{"formula": "Rb₂SeBr₂Cl₄", "sg": "I4/mmm", "xc": "r2SCAN+rVV10", "formation enthalpy [eV/atom]": -1.29}
{"formula": "CsSb₃O₄I₂", "sg": "P1", "xc": "DD-RSH-CAM with spin-orbit coupling", "computed electronic band gap [eV]": 3.45}
{"formula": "NaCa₃Pd₄N₄", "sg": "P4/mmm", "xc": "r2SCAN+rVV10", "largest intraband plasma frequency [eV]": 8.67, "maximum-to-median ratio of the three principal plasma frequencies": 5.8}
{"formula": "MnSiP", "sg": "Aea2", "xc": "hybrid DFT (HSE06)", "computed smallest direct gap [eV]": 1.08}